Calculated properties

r2SCAN meta-GGA gives Pd12Cu3Ag intermetallic in P4/mmm a ρλ product along the least favorable axis of 7.69 ×10⁻¹⁶ Ω m².

r2SCAN+rVV10 gives Ag4GeSb3Te8 in R-3m a ρλ product along the least favorable axis of 31.5 ×10⁻¹⁶ Ω m².

r2SCAN meta-GGA predicts that β-LiSn has a ρλ product along the least favorable axis of 20.7 ×10⁻¹⁶ Ω m².

r2SCAN meta-GGA predicts that SrPdAs in I41md has a ρλ product along the least favorable axis of 27.3 ×10⁻¹⁶ Ω m².

r2SCAN meta-GGA predicts that zirconium chromium phosphide (ZrCr5P3) in P2_1/m has a ρλ product along the least favorable axis of 104 ×10⁻¹⁶ Ω m².

r2SCAN meta-GGA predicts that ZrCo5Zn7 intermetallic in Imm2 has a ρλ product along the least favorable axis of 19.7 ×10⁻¹⁶ Ω m² and a spin polarization of the current of 51 %.

r2SCAN meta-GGA predicts that Ba3 F1 O2 in Immm has a ρλ product along the least favorable axis of 26.7 ×10⁻¹⁶ Ω m².

r2SCAN meta-GGA predicts that Pd4Ag3Bi intermetallic in I4/mmm has a ρλ product along the least favorable axis of 21.0 ×10⁻¹⁶ Ω m².

r2SCAN meta-GGA gives LiCa2Si3 in Pnnm a ρλ product along the least favorable axis of 675 ×10⁻¹⁶ Ω m².

r2SCAN meta-GGA gives VMn4Al3 intermetallic in P4/mmm a ρλ product along the least favorable axis of 29.1 ×10⁻¹⁶ Ω m² and a spin polarization of the current of 60 %.

r2SCAN meta-GGA gives As2 Si1 Zn1 in R3m a ρλ product along the least favorable axis of 226 ×10⁻¹⁶ Ω m².

r2SCAN+rVV10 gives As1 Br12 Nd7 in R-3 a ρλ product along the least favorable axis of 439 ×10⁻¹⁶ Ω m².

r2SCAN meta-GGA predicts that Co3Ga intermetallic in P6_3/mmc has a ρλ product along the least favorable axis of 7.96 ×10⁻¹⁶ Ω m² and a spin polarization of the current of 60 %.

r2SCAN meta-GGA gives CaCu2P4 in Fddd a ρλ product along the least favorable axis of 96.2 ×10⁻¹⁶ Ω m².

r2SCAN meta-GGA predicts that C14 LaOs2 has a ρλ product along the least favorable axis of 14.8 ×10⁻¹⁶ Ω m².

r2SCAN meta-GGA gives NbPdPt intermetallic in Pmmm a ρλ product along the least favorable axis of 20.4 ×10⁻¹⁶ Ω m².

r2SCAN meta-GGA gives lanthanum rhodium gold germanide (La3Rh2Au2Ge4) in Immm a ρλ product along the least favorable axis of 22.6 ×10⁻¹⁶ Ω m².

r2SCAN meta-GGA predicts that Cu2Au8Sn intermetallic in Cmmm has a ρλ product along the least favorable axis of 15.5 ×10⁻¹⁶ Ω m².

r2SCAN meta-GGA predicts that NiIr2Ga3 in P-3m1 has a ρλ product along the least favorable axis of 36.3 ×10⁻¹⁶ Ω m².

r2SCAN meta-GGA gives LaNiAu intermetallic in C2/m a ρλ product along the least favorable axis of 19.9 ×10⁻¹⁶ Ω m².

r2SCAN meta-GGA gives La2GeSi in Amm2 a ρλ product along the least favorable axis of 26.7 ×10⁻¹⁶ Ω m².

r2SCAN meta-GGA gives TaNbFe2 in P4/mmm a ρλ product along the least favorable axis of 9.09 ×10⁻¹⁶ Ω m² and a spin polarization of the current of 57 %.

r2SCAN meta-GGA gives Ta4FeNi in I422 a ρλ product along the least favorable axis of 14.7 ×10⁻¹⁶ Ω m².

r2SCAN meta-GGA predicts that Zn12InAl6 intermetallic in R-3m has a ρλ product along the least favorable axis of 14.2 ×10⁻¹⁶ Ω m².